First-principles data

PbGe3SSe3 [Pm] by GGA-PBE (remark: doubtful: it includes the strain energy of another functional's geometry) -> formation energy -0.29 eV per atom